DFT results

compound  case  theory  remark  log10[uptake rate on Ru(0001) / uptake rate on Si3N4] at 150 °C  log10[uptake rate on Ru(0001) / uptake rate on Si3N4] at 250 °C  log10[uptake rate on Ru(0001) / uptake rate on Si3N4] at 350 °C
bare Ru(0001) against amorphous Si3N4 having 4.3 NH2 and 4.3 NH sites per nm²  initial uptake of (diisopropylamino)silane after the inhibitor (dimethylamino)trimethylsilane (100 Pa; a full layer wherever it stays), precursor at 10 Pa  transition-state theory on optB88-vdW//r2SCAN+rVV10 (no better than guessing on published processes)  r2SCAN+rVV10 missed its lab check on sticking probabilities; first steps on ideal surfaces, not a film's selectivity; one patch of a glass that a learned potential made; the slab has a lower form; this approach missed its lab check on selectivity; uptake on Ru(0001) may be too high; uptake on Si3N4 may be too low  11.4  10.4  9.8